DFT results

* a 5-layer stack of MoS2 in AbA CaC AbA BcB CaC stacking, sites lettered from the bottom, anions in capitals: r2SCAN+rVV10 lattice parameter fixed to that of the isolated monolayer 3.171 angstrom, Δφ (electrostatic potential in vacuum, above minus below) -112.8 mV, vertical 2D polarization (up is positive) -0.999 pC/m
* a 4-layer stack of WSe2 in AbA BaB AcA CaC stacking, sites lettered from the bottom, anions in capitals: r2SCAN+rVV10 lattice parameter fixed to that of the isolated monolayer 3.303 angstrom
* AbA–BcB–AbA–BaB stacking configuration of 4-layer WS2, stacking order: bottom → top, anions: uppercase: DFT-LDA (remark: not checked against measurements) lattice parameter fixed to that of the isolated monolayer 3.131 angstrom, Δφ (electrostatic potential in vacuum, above minus below) -0.8 mV, vertical 2D polarization (up is positive) -0.007 pC/m